Calculations on Zr2SiGeO8 (Pmmm) (-1.5% biaxial strain in the (010) plane) with HSE06@PBE yield a computed band gap of 3.52 eV.
Calculations on Co2 Si1 V1 (Fm-3m, No. 225) with DFT (PBEsol) yield an atomic volume of 11.1 A^3/atom.
With PBE+D3(BJ), we obtain for Bi4PO4Br (C2/m) a ΔE_f of -0.81 eV atom⁻¹.
With MACE-MPA-0 (machine-learned potential), we obtain for ordered Ta0.5Nb0.5P (Imm2, No. 44) ([100] axis strained uniaxially by +1%) an E_strained − E_unstrained of 1.445 meV/atom and an axial stress under uniaxial loading (tensile positive) of 2.968 GPa.
Calculations on Sn2VMn3O8 (C2/m) with PBE+U yield an atomic volume of 13.1 A^3/atom.
Calculations on ordered MoSe1.5Te0.5 (P3m1, No. 156) (under biaxial strain of -1% in the (0001) plane) with PBE+D3(BJ) yield a CBM effective mass of 0.49 m_0.
Calculations on Au3 La2 Sb1 (Pmm2, No. 25) (under biaxial strain of +0.5% in the (001) plane) with DFT (PBE) yield an atomic volume of 26.1 A^3/atom.
With PET-OMat-S (machine-learned potential), we obtain for Al3AsSb2 (P3m1) a bulk modulus B of 53 GPa.
With MACE-MPA-0+D3(BJ) (machine-learned potential), we obtain for ordered InSe0.75S0.25 (P3m1, No. 156) an atomic volume of 29.4 A^3/atom.
Calculations on Cr1 In2 O6 (P-31m, No. 162) ([0001] axis strained uniaxially by -3%) with DFT (PBEsol) yield an average transverse strain of 0.877 %.
With r2SCAN meta-GGA, we obtain for ordered HgS0.25Se0.5Te0.25 (P3m1, No. 156) an elastic stiffness c44 of 11.29 GPa, a ν_VRH of 0.374, a v_L (polycrystal) of 2.923 km/s, a polycrystalline transverse sound velocity of 1.310 km/s and a Debye temperature derived from elastic moduli of 141.3 K.
Calculations on K2S (Fm-3m) with HSE06 hybrid DFT yield a computed band gap of 3.20 eV.
Calculations on Cd1 N2 Na1 Y1 (P-4m2, No. 115) with PET-MAD-S 1.6 (machine-learned potential) (remark: without LO-TO splitting) yield a maximum zone-center phonon frequency (no LO-TO splitting) of 417 cm-1.
Calculations on a freestanding sheet of ordered HfS0.5Se1.5 with r2SCAN meta-GGA yield a computed minimum direct band gap of 1.151 eV.
With PBE+D3, we obtain for Se1 Te5 Zn6 (Cm, No. 8) a CBM effective mass of 0.10 m_0.
Calculations on Cu1 Fe1 Mn4 S8 (F-43m, No. 216) with DFT (PBEsol) yield a DOS near E_F (about ±0.4 eV) of 0.658 states/eV per atom, a spin polarisation near the Fermi level of -5.36 % and a largest atomic spin magnetic moment of 2.398 Bohr magnetons.
With PBE+U, we obtain for Eu1 F7 Ga1 Li2 (Imma, No. 74) a ΔE_f of -3.32 eV atom⁻¹.
Calculations on ZnB4Sn (Pmmm) (at 4 GPa) with r2SCAN meta-GGA yield a DOS near E_F (about ±0.2 eV) of 0.183 states/eV per atom.
Calculations on paraelectric LN (R-3c, No. 167) with PBE+rVV10L yield a computed band gap of 2.33 eV. In the lab, LiNbO3 (trigonal, R3c) shows a band gap of 4.2 eV (single crystal).
With r²SCAN+D3(BJ), we obtain for Mo1 Re1 Se2 Te2 (P3m1, No. 156) a lattice constant a of 3.463 Å, a c-axis length of 13.23 Å, a mass density of 8.405 g/cc and an average distance from each atom to its closest neighbor of 2.585 Å.
With DFT (PBEsol), we obtain for Co3 Ge2 Si1 Ta3 (P-6, No. 174) a mass density of 12.21 g/cc, an average distance from each atom to its closest neighbor of 2.424 Å, a lattice constant a of 6.193 Å, a c-axis length of 3.657 Å and an average Ta-site bond length (15 nearest neighbors) of 2.866 Å.
Calculations on Fe1 Ru1 S4 (P2/m, No. 10) with DFT (PBE) (remark: doubtful) yield a hole effective mass (harmonic mean over directions) of 0.865 m_0.
With DFT (PBE), we obtain for Al1 In1 O3 (Pm-3m, No. 221) (using the YAlO3 cell parameters) an average distance from each atom to its closest neighbor of 2.010 Å and an average In-site bond length (12 nearest neighbors) of 2.626 Å.
With DFT (PBE), we obtain for Fe2 Mn1 Ni8 Pt1 (P4mm, No. 99) a lattice constant a of 3.615 Å, a c-axis length of 10.74 Å, a mass density of 9.836 g/cc and an average distance from each atom to its closest neighbor of 2.517 Å.